r2SCAN gives Mg$_{2}$HfTiO$_{6}$ (#146) ([0001] axis strained uniaxially by -1.5%) a lowest zone-center optical phonon frequency (negative if imaginary) of 195.3 cm⁻¹, a mean clamped-ion dielectric constant of 4.349, a direction-averaged n(0) of 2.086 and a double refraction (n$_{e}$ − n$_{o}$) of -0.061.
PBEsol predicts that TiRh$_{2}$Ge$_{2}$ (#139) has a lowest zone-center optical phonon frequency (negative if imaginary) of 86.73 cm⁻¹.
rVV10 gives C$_{3}$BrN (#11) (under an applied pressure of 3 GPa) a lowest zone-center optical phonon frequency (negative if imaginary) of 57.41 cm⁻¹.
rVV10 predicts that GaBr (C2/m) (remark: doubtful: differences from other cells or methods may come from unequal k-meshes, smearings or other settings) has a lowest zone-center optical phonon frequency (negative if imaginary) of 21.00 cm⁻¹.
PET-MAD-S 1.6+D3(BJ) (machine-learned potential) gives Mg$_{2}$V$_{2}$O$_{7}$ (#12) a lowest zone-center optical phonon frequency (negative if imaginary) of 98.62 cm⁻¹.
LDA gives Al (#191) a lowest zone-center optical phonon frequency (negative if imaginary) of -77.56 cm⁻¹.
optB88-vdW gives LiCdPTe4 (I-4) a lowest zone-center optical phonon frequency (negative if imaginary) of 34.44 cm⁻¹.
PET-OMat-S (machine-learned potential) gives Cd2InSbO6 (R3) a lowest zone-center optical phonon frequency (negative if imaginary) of 89.84 cm⁻¹.
r2SCAN predicts that chalcopyrite CdSnAs$_{2}$ (#122) ([110] axis strained uniaxially by +1%) has a lowest zone-center optical phonon frequency (negative if imaginary) of 44.83 cm⁻¹.
r²SCAN+D3(BJ) gives hcp Ar (#194) a lowest zone-center optical phonon frequency (negative if imaginary) of 33.15 cm⁻¹.
HISS gives Ca$_{2}$Au$_{3}$Si (#166) a lowest zone-center optical phonon frequency (negative if imaginary) of 30.37 cm⁻¹.
r2SCAN gives MgZn$_{4}$SeTe$_{4}$ (#160) a lowest zone-center optical phonon frequency (negative if imaginary) of 27.95 cm⁻¹.
HSE06 gives Heusler TiCu$_{2}$Al ((110) biaxial strain, ε$_{∥}$ = +2%, ε$_{⊥}$ = 0) a lowest zone-center optical phonon frequency (negative if imaginary) of 128.9 cm⁻¹.
MACE-MPA-0 (machine-learned potential) gives Cs$_{2}$TlCl$_{3}$ (#71) a lowest zone-center optical phonon frequency (negative if imaginary) of -48.09 cm⁻¹.
r2SCAN predicts that TaMo$_{5}$ (#10) ([100] axis strained uniaxially by +2%) has a lowest zone-center optical phonon frequency (negative if imaginary) of 159.0 cm⁻¹.
SevenNet-l3i5 (machine-learned potential) gives Pb$_{2}$HgSn$_{3}$S$_{6}$ (#12) a lowest zone-center optical phonon frequency (negative if imaginary) of 28.20 cm⁻¹.
r²SCAN+D3(BJ) predicts that Pt$_{3}$TeS$_{5}$ (#8) ([010] axis strained uniaxially by +1.5%) has a lowest zone-center optical phonon frequency (negative if imaginary) of 58.09 cm⁻¹.
r2SCAN predicts that LaLuCu2O2Te2 (P4mm) has a lowest zone-center optical phonon frequency (negative if imaginary) of 36.15 cm⁻¹.
r2SCAN predicts that RaTiO3 (Pm-3m) (on the lattice of RaHfO3) has a lowest zone-center optical phonon frequency (negative if imaginary) of -429.3 cm⁻¹, a mean clamped-ion dielectric constant of 6.502, a direction-averaged n(0) of 2.550 and a double refraction (n$_{e}$ − n$_{o}$) of 0.000.
HSE06+D3(BJ) predicts that ZrPt$_{3}$S$_{8}$ (#164) (at the lattice parameters of Hf$_{3}$ZrS$_{8}$) has a lowest zone-center optical phonon frequency (negative if imaginary) of -89.99 cm⁻¹.
GFN1-xTB (tight binding) predicts that Ga$_{4}$PAs$_{2}$Sb (#82) ([110] axis strained uniaxially by -3%) has a lowest zone-center optical phonon frequency (negative if imaginary) of 52.29 cm⁻¹.
PET-OMAD-S (machine-learned potential) predicts that AgCuPS4 (I-4) (-4.5% biaxial strain in the (001) plane) has a lowest zone-center optical phonon frequency (negative if imaginary) of 58.50 cm⁻¹.
SevenNet-l3i5 (machine-learned potential) predicts that SrCaPtAl (#160) has a lowest zone-center optical phonon frequency (negative if imaginary) of 72.48 cm⁻¹.
PBEsol predicts that LaNiSn (P4/nmm) has a lowest zone-center optical phonon frequency (negative if imaginary) of 77.98 cm⁻¹.
r2SCAN gives CdHgZn$_{2}$S$_{4}$ (#8) ([010] axis strained uniaxially by -1.5%) a lowest zone-center optical phonon frequency (negative if imaginary) of 24.85 cm⁻¹, a mean clamped-ion dielectric constant of 6.111 and a direction-averaged n(0) of 2.472.
PET-OMat-S (machine-learned potential) predicts that Ti$_{3}$Mo$_{2}$Co (#123) has a lowest zone-center optical phonon frequency (negative if imaginary) of 77.58 cm⁻¹.
PBEsol predicts that Si$_{2}$CGe (#160) has a lowest zone-center optical phonon frequency (negative if imaginary) of 52.13 cm⁻¹.
r2SCAN predicts that Na2LiRhH6 (P-3m1) (+1.6% biaxial strain in the (0001) plane) has a lowest zone-center optical phonon frequency (negative if imaginary) of 90.84 cm⁻¹.
r2SCAN gives ScNaTe$_{2}$ (#113) (at the lattice parameters of ScAgTe$_{2}$) a lowest zone-center optical phonon frequency (negative if imaginary) of -71.71 cm⁻¹.
PBEsol gives MgI$_{2}$ (#122) a lowest zone-center optical phonon frequency (negative if imaginary) of 32.89 cm⁻¹, a mean clamped-ion dielectric constant of 3.584, a direction-averaged n(0) of 1.893 and a double refraction (n$_{e}$ − n$_{o}$) of 0.014.
MACE-MPA-0 (machine-learned potential) gives NiF$_{3}$ (#167) (at the lattice parameters of PdF$_{3}$) a lowest zone-center optical phonon frequency (negative if imaginary) of 64.60 cm⁻¹.
HSE06 gives Ag$_{2}$CdGeS$_{4}$ (#121) ([100] axis strained uniaxially by -2%) a lowest zone-center optical phonon frequency (negative if imaginary) of 41.11 cm⁻¹.